DFT results

shorted Ir(110)/t-Hf0.5Zr0.5O2(100) (P42/nmc)/Ir(110) capacitor, 8 cation planes thick, ordered alloy, clamped to the polar phase's lattice, pseudocubic indices, fourfold axis in the plane along the polar phase's long axis, fcc Ir strained to fit the film, abrupt single-domain model by RPBE on r2SCAN+rVV10 geometries (remark: not checked against measurements) → abs(Ez) in the film 0.0 MV/cm
ZrS2 monolayer supported on a polar α-In2Se3-like In2Te3 monolayer, 2×2 on √3×√3 cells, rotated by 30°, the polar layer strained to fit, the polar layer's dipole towards ZrS2, which lies on its fourfold side by rev-vdW-DF2 (remark: not checked against measurements; rough, as the gap is nearly or fully closed; sensitive to the choice of valence shells) → interlayer binding energy per unit area 16.29 meV/Å^2, d_int (distance between the layers' facing atomic planes) 3.290 Å